Calculated properties

Task: estimate the transition-state theory with Eckart tunneling on ωB97M-V//ωB97X-D3(BJ) result for the exchange reaction TiCl4(g) + Al(C2H5)3(g) → Ti(C2H5)Cl3(g) + Al(C2H5)2Cl(g) (remark: not checked against measurements; overstated, as the saddle lies below the reactants).
Answer: log10 of the reaction efficiency k/k_coll at 100 °C in the high-pressure limit -3.7, log10 of the reaction efficiency k/k_coll at 200 °C in the high-pressure limit -4.2, log10 of the reaction efficiency k/k_coll at 300 °C in the high-pressure limit -4.5 and log10 of the reaction efficiency k/k_coll at 400 °C in the high-pressure limit -4.7

Q: What does transition-state theory on optB88-vdW//r2SCAN+rVV10 give for the reaction Ru(chd)(CO)3 → Ru(chd)(CO)2* + CO (Ru(chd)(CO)3 = tricarbonyl(1,3-cyclohexadiene)ruthenium) on amorphous MoO3 with 4.1 OH per nm² (a model of molybdenum's native oxide) (1.46 nm² cell, gas at 10 Pa) (remark: r2SCAN+rVV10 missed its lab check on sticking probabilities; from a constrained structure, not a true saddle; one patch of a glass that a learned potential made; with estimated vibrations)?
A: The base-10 logarithm of the reactive sticking coefficient, 250 °C is -3.5.

Task: estimate the transition-state theory on optB88-vdW//r2SCAN+rVV10 result for the reaction O-H* + MoOF4 → O-MoOF3* + HF at a full inhibitor layer of bis(dimethylamino)dimethylsilane (bound by SiMe2(NMe2)2 + H* → SiC4H12N* + C2H7N; 1.8 per nm²), less one molecule per cell, on amorphous Al2O3 with 7.2 OH/nm² (1.11 nm² surface unit cell, gas-phase pressure of 10 Pa) (remark: not checked against measurements; its electronic state is in doubt; one patch of a glass that a learned potential made; the slab has a lower form; with estimated vibrations).
Answer: base-10 logarithm of the reactive sticking coefficient, 400 °C 0.0

Q: What does transition-state theory on rev-vdW-DF2//r2SCAN+rVV10 give for the reaction MoCl5 → MoCl4* + Cl* (opening one of the surface's Si-O bonds) on dried amorphous SiO2, with strained, exposed Si and 1.4 free OH per nm² (1.45 nm² cell, gas at 10 Pa) (remark: this method missed its lab check on sticking probabilities; an upper limit; no saddle was found; one patch of a glass that a learned potential made; the slab has a lower form)?
A: The base-10 logarithm of the reactive sticking coefficient, 250 °C is 0.0.